Q: What does DFT (r2SCAN) give for orthorhombic Cd₃SeS₂ in Fdd2, #43 (remark: signs depend on the cell's orientation)?
A: The frequency-doubling coefficient d32 is 19.6 pm/V, the frequency-doubling coefficient d31 is -19.5 pm/V and the frequency-doubling coefficient d33 is -0.01 pm/V.

Task: estimate the DFT (r2SCAN) result for Sc3BO6 in Cmc21 (remark: signs depend on the cell's orientation).
Answer: frequency-doubling coefficient d33 -2.75 pm/V, frequency-doubling coefficient d31 1.69 pm/V and frequency-doubling coefficient d32 1.50 pm/V

Task: estimate the DFT (r2SCAN) result for trigonal MoW₂S₆ in P3m1, #156 (remark: signs depend on the cell's orientation).
Answer: frequency-doubling coefficient d31 -0.76 pm/V, frequency-doubling coefficient d22 0.18 pm/V and frequency-doubling coefficient d33 0.07 pm/V

Task: estimate the DFT (r2SCAN) result for monoclinic KH₂PO₃S in Cm, #8 (remark: signs depend on the cell's orientation).
Answer: frequency-doubling coefficient d11 -2.60 pm/V, frequency-doubling coefficient d32 1.20 pm/V, frequency-doubling coefficient d13 0.61 pm/V, frequency-doubling coefficient d31 0.61 pm/V, frequency-doubling coefficient d33 0.60 pm/V and frequency-doubling coefficient d12 0.31 pm/V

Q: What does DFT (r2SCAN) give for triclinic AlInZnTe₂Se₂ in P1, #1 (remark: signs depend on the cell's orientation)?
A: The frequency-doubling coefficient d14 is -47.2 pm/V, the frequency-doubling coefficient d32 is 9.59 pm/V, the frequency-doubling coefficient d23 is -8.60 pm/V, the frequency-doubling coefficient d11 is -7.15 pm/V, the frequency-doubling coefficient d31 is -6.98 pm/V and the frequency-doubling coefficient d22 is -6.19 pm/V.

Task: estimate the DFT (r2SCAN) result for monoclinic C₂H₄AgN₅O₅ in Cc, #9 (remark: signs depend on the cell's orientation).
Answer: frequency-doubling coefficient d11 -3.75 pm/V, frequency-doubling coefficient d13 -1.30 pm/V, frequency-doubling coefficient d31 -1.24 pm/V, frequency-doubling coefficient d33 1.07 pm/V, frequency-doubling coefficient d12 -0.94 pm/V and frequency-doubling coefficient d32 0.89 pm/V

Q: What does DFT (r2SCAN) give for tetragonal MgAgAsO₄ in I4̄, #82 (remark: signs depend on the cell's orientation)?
A: The frequency-doubling coefficient d14 is 0.63 pm/V and the frequency-doubling coefficient d31 is -0.49 pm/V.

Task: estimate the DFT (r2SCAN) result for Zn3InAlSe6 in R3 (remark: signs depend on the cell's orientation).
Answer: frequency-doubling coefficient d33 25.3 pm/V, frequency-doubling coefficient d31 -10.0 pm/V, frequency-doubling coefficient d22 -5.37 pm/V and frequency-doubling coefficient d11 1.17 pm/V

Q: What does DFT (r2SCAN) give for orthorhombic ordered Ba₀.₇₅Ca₀.₂₅O in Amm2, #38 (remark: signs depend on the cell's orientation)?
A: The frequency-doubling coefficient d32 is -2.42 pm/V, the frequency-doubling coefficient d31 is 1.98 pm/V and the frequency-doubling coefficient d33 is 0.74 pm/V.

Task: estimate the DFT (r2SCAN) result for monoclinic RbAuI₄O₁₂ in C2, #5 (remark: signs depend on the cell's orientation).
Answer: frequency-doubling coefficient d23 7.68 pm/V, frequency-doubling coefficient d16 6.73 pm/V, frequency-doubling coefficient d22 4.56 pm/V and frequency-doubling coefficient d14 -2.19 pm/V

Task: estimate the DFT (r2SCAN) result for 3R-moly disulfide in R3m, #160 (remark: signs depend on the cell's orientation).
Answer: frequency-doubling coefficient d33 -12.3 pm/V, frequency-doubling coefficient d31 -3.07 pm/V and frequency-doubling coefficient d22 -2.99 pm/V

Q: What does DFT (r2SCAN) give for ferroelectric tin hexathiohypodiphosphate (remark: signs depend on the cell's orientation)?
A: The frequency-doubling coefficient d33 is -18.1 pm/V, the frequency-doubling coefficient d11 is 7.29 pm/V, the frequency-doubling coefficient d12 is 7.06 pm/V, the frequency-doubling coefficient d31 is -6.95 pm/V, the frequency-doubling coefficient d32 is -5.32 pm/V and the frequency-doubling coefficient d13 is 4.05 pm/V.

Q: What does DFT (r2SCAN) give for cubic Be₃Zn₄Si₃O₁₂S in P4̄3n, #218 (remark: signs depend on the cell's orientation)?
A: The frequency-doubling coefficient d14 is 0.20 pm/V.

Q: What does DFT (r2SCAN) give for cubic perchlorate of potash in F4̄3m, #216 (remark: signs depend on the cell's orientation)?
A: The frequency-doubling coefficient d14 is -0.51 pm/V.

Task: estimate the DFT (r2SCAN) result for rhombohedral BiCaO₃ in R3, #146 (remark: signs depend on the cell's orientation).
Answer: frequency-doubling coefficient d33 21.2 pm/V, frequency-doubling coefficient d11 -6.98 pm/V, frequency-doubling coefficient d22 -5.18 pm/V and frequency-doubling coefficient d31 -3.03 pm/V

Task: estimate the DFT (r2SCAN) result for Cu3TaTe2S2 in Cmm2 (remark: signs depend on the cell's orientation).
Answer: frequency-doubling coefficient d31 23.3 pm/V, frequency-doubling coefficient d33 -20.5 pm/V and frequency-doubling coefficient d32 -4.43 pm/V

Q: What does DFT (r2SCAN) give for tetragonal SnGaCuS₄ in I4̄, #82 (remark: signs depend on the cell's orientation)?
A: The frequency-doubling coefficient d31 is 25.3 pm/V and the frequency-doubling coefficient d14 is -22.2 pm/V.

Q: What does DFT (r2SCAN) give for Rb2LiPO4 in Cmc21 (remark: signs depend on the cell's orientation)?
A: The frequency-doubling coefficient d31 is 1.01 pm/V, the frequency-doubling coefficient d33 is -0.86 pm/V and the frequency-doubling coefficient d32 is -0.34 pm/V.

Task: estimate the DFT (r2SCAN) result for β-gallium sesquiselenide (remark: signs depend on the cell's orientation).
Answer: frequency-doubling coefficient d33 78.1 pm/V, frequency-doubling coefficient d12 40.3 pm/V, frequency-doubling coefficient d11 -36.4 pm/V, frequency-doubling coefficient d32 -29.0 pm/V, frequency-doubling coefficient d31 -22.7 pm/V and frequency-doubling coefficient d13 2.42 pm/V

Task: estimate the DFT (r2SCAN) result for triclinic AlGaZnTeSe₃ in P1, #1 (remark: signs depend on the cell's orientation).
Answer: frequency-doubling coefficient d22 1.33 pm/V, frequency-doubling coefficient d16 -1.07 pm/V, frequency-doubling coefficient d33 0.97 pm/V and frequency-doubling coefficient d12 -0.04 pm/V

Q: What does DFT (r2SCAN) give for orthorhombic TaAg₃Te₂Se₂ in Cmm2, #35 (remark: signs depend on the cell's orientation)?
A: The frequency-doubling coefficient d31 is -9.80 pm/V, the frequency-doubling coefficient d33 is 8.54 pm/V and the frequency-doubling coefficient d32 is 1.24 pm/V.

Q: What does DFT (r2SCAN) give for KHTeOF4 in P21 (remark: signs depend on the cell's orientation)?
A: The frequency-doubling coefficient d23 is -0.17 pm/V, the frequency-doubling coefficient d14 is 0.16 pm/V, the frequency-doubling coefficient d22 is 0.05 pm/V and the frequency-doubling coefficient d16 is 0.03 pm/V.

Q: What does DFT (r2SCAN) give for CaBiGaB2O7 in Cmm2 (remark: signs depend on the cell's orientation)?
A: The frequency-doubling coefficient d31 is 1.90 pm/V, the frequency-doubling coefficient d33 is -0.50 pm/V and the frequency-doubling coefficient d32 is -0.36 pm/V.

Task: estimate the DFT (r2SCAN) result for orthorhombic SnZn₂GeN₄ in Pmn2₁, #31 (remark: signs depend on the cell's orientation).
Answer: frequency-doubling coefficient d31 3.95 pm/V, frequency-doubling coefficient d32 0.79 pm/V and frequency-doubling coefficient d33 0.57 pm/V